Formula & Symmetry & System & Method & Remark & Result \\
\hline
rhombohedral ordered InGa0.5Al0.5O3 & R3, no. 146 & - & PBE & - & harmonic mean of the directional hole effective masses 1.820 m₀ \\
monoclinic ordered Sn0.5Ge1.5SiN4 & Pm, no. 6 & - & r2SCAN & doubtful & harmonic mean of the directional hole effective masses 2.488 m₀ \\
Al2Ga2SiO8 & C2/m & - & PBEsol & - & harmonic mean of the directional hole effective masses 3.304 m₀ \\
trigonal CaI6Pb2 & P3m1, no. 156 & - & rev-vdW-DF2 & - & harmonic mean of the directional hole effective masses 1.034 m₀ \\
tetragonal O6SnSr2Ti & I4/m, no. 87 & at 6 GPa & mBJ & doubtful & harmonic mean of the directional hole effective masses 1.862 m₀ \\
rhombohedral ordered LiTa0.5Nb0.5O3 & R-3, no. 148 & +2.4% biaxial strain in the (0001) plane & PBE & - & harmonic mean of the directional hole effective masses 1.865 m₀ \\
CdZn2Sc2O6 & R3m & - & PBE & - & harmonic mean of the directional hole effective masses 0.888 m₀ \\
trigonal ordered W0.5Mo0.5SSe & P-3m1, no. 164 & -1% uniaxial strain along [1-100] & PBE+D3(BJ) & - & harmonic mean of the directional hole effective masses 1.085 m₀; total energy per atom referenced to zero strain 1.277 meV atom⁻¹; stress along the uniaxial loading direction (positive for tension) -2.119 GPa \\
monoclinic ordered In0.25Al0.75N & Cm, no. 8 & -0.5% uniaxial strain along [001] & PBEsol & doubtful & harmonic mean of the directional hole effective masses 0.834 m₀ \\
monoclinic ordered Ge0.1Si0.9 & Cm, no. 8 & - & LAK & - & harmonic mean of the directional hole effective masses 0.227 m₀ \\
trigonal MgO6Zn5 & P3m1, no. 156 & +1.6% biaxial strain in the (10-10) plane, other dimensions held & vdW-DF & doubtful: the differences between the cells may be largely numerical noise or rounding & harmonic mean of the directional hole effective masses 0.698 m₀ \\
tetragonal ordered AgCl0.8Br0.2 & I4/mmm, no. 139 & - & PBEsol & - & harmonic mean of the directional hole effective masses 0.490 m₀; arithmetic mean of the Voigt and Reuss shear moduli 8.38 GPa; Young's modulus (Voigt–Reuss–Hill average) 23.93 GPa; c11 64.69 GPa; c12 54.30 GPa \\
CSi3O8 & Cmmm & - & PBEsol & - & harmonic mean of the directional hole effective masses 1.355 m₀ \\
hexagonal GaLu2S6Sc & P-6m2, no. 187 & - & LDA & - & harmonic mean of the directional hole effective masses 0.274 m₀ \\
monoclinic CO8SiSn2 & C2, no. 5 & +3% biaxial strain in the (100) plane, other dimensions held & PBEsol+D3(BJ) & doubtful & harmonic mean of the directional hole effective masses 8.532 m₀ \\
cubic ordered Mg0.5Zn0.5Al2O4 & F-43m, no. 216 & - & PBEsol & doubtful & harmonic mean of the directional hole effective masses 1.055 m₀ \\
rhombohedral B2CaO6Pt & R-3, no. 148 & - & PBE & - & harmonic mean of the directional hole effective masses 2.330 m₀ \\
YNbO4 & P-4m2 & - & PBE & - & harmonic mean of the directional hole effective masses 1.462 m₀ \\
monoclinic Cd2Pb3Se2Te3 & Cm, no. 8 & - & revPBE & doubtful: it relaxed to a cell whose proportions differ from the given one's by over 8% & harmonic mean of the directional hole effective masses 0.776 m₀ \\
W3MoO12 & P4mm & - & PBEsol & doubtful & harmonic mean of the directional hole effective masses 1.631 m₀ \\
tetragonal GeO4Zr & P-4m2, no. 115 & - & r2SCAN & doubtful & harmonic mean of the directional hole effective masses 1.517 m₀ \\
spinel Al2CdO4 & - & +1.6% uniaxial strain along [001] & PBEsol+D3(BJ) & doubtful & harmonic mean of the directional hole effective masses 0.987 m₀ \\
orthorhombic ordered CdS0.5Se0.5 & I212121, no. 24 & -2% biaxial strain in the (001) plane & PBEsol & - & harmonic mean of the directional hole effective masses 0.199 m₀; total energy per atom referenced to zero strain 3.410 meV atom⁻¹; average in-plane stress (tensile positive) -0.957 GPa \\
monoclinic HfO2 & C2/m, no. 12 & -0.8% biaxial strain in the (100) plane & PBE & doubtful & harmonic mean of the directional hole effective masses 3.749 m₀ \\